Simulation summary

Mg8TiSi3O16 (space group Pm) | rigid-ion Morse (force field) | lowest optical phonon at the zone centre (negative if imaginary): 58.49 cm⁻¹
C12H4F4Cl2O2 (space group #2), at 2 GPa | r2SCAN+D3(BJ) | lowest optical phonon at the zone centre (negative if imaginary): 47.32 cm⁻¹
Li2ZnTi3O8 (space group #198), +1.6% biaxial strain in the (001) plane, other dimensions held | r2SCAN | lowest optical phonon at the zone centre (negative if imaginary): 84.00 cm⁻¹ | mean electronic relative permittivity: 4.555 | long-wavelength refractive index (mean over directions): 2.134
trigonal Se (space group #154) | r2SCAN (remark: doubtful: it relaxed to a cell whose proportions differ from the given one's by over 8%) | lowest optical phonon at the zone centre (negative if imaginary): 91.81 cm⁻¹
Mo2IrCo5 (space group #38) | PET-OMat-S (machine-learned potential) | lowest optical phonon at the zone centre (negative if imaginary): 113.7 cm⁻¹
Sc3Mn2Ag (space group P4/mmm) | PBEsol | lowest optical phonon at the zone centre (negative if imaginary): 86.99 cm⁻¹
KZrTe2 (space group #160) | HSE06 | lowest optical phonon at the zone centre (negative if imaginary): 91.65 cm⁻¹
TiMoSiC3 (space group P3m1) | PET-OMat-S (machine-learned potential) | lowest optical phonon at the zone centre (negative if imaginary): 56.26 cm⁻¹
C18H10Cl2As2O4 (space group #14) | rVV10 | lowest optical phonon at the zone centre (negative if imaginary): 27.42 cm⁻¹
Nb6Cu7 (space group #166) | HSE06 | lowest optical phonon at the zone centre (negative if imaginary): 85.30 cm⁻¹
LuInCl2Br4 (space group #5) | SevenNet-l3i5+D3(BJ) (machine-learned potential) | lowest optical phonon at the zone centre (negative if imaginary): 44.81 cm⁻¹
PbZn4Te5 (space group #166) | PET-OMAD-S (machine-learned potential) | lowest optical phonon at the zone centre (negative if imaginary): -29.63 cm⁻¹
CdIn2GeAs4 (space group #121) | MACE-MPA-0 (machine-learned potential) | lowest optical phonon at the zone centre (negative if imaginary): 46.18 cm⁻¹
Pb3HfTiMnO9 (space group #156) | MACE-MPA-0 (machine-learned potential) | lowest optical phonon at the zone centre (negative if imaginary): -51.47 cm⁻¹
Ti3Ge (space group #223) | PBEsol | lowest optical phonon at the zone centre (negative if imaginary): 135.5 cm⁻¹ | reflectance at 589 nm: 54.95 % | refractive index at 589 nm: 2.141 | refractive index at 193 nm: 1.887 | extinction coefficient at 193 nm: 2.511
WMo2TiSe8 (space group #156) | r2SCAN+D3(BJ) | lowest optical phonon at the zone centre (negative if imaginary): 15.56 cm⁻¹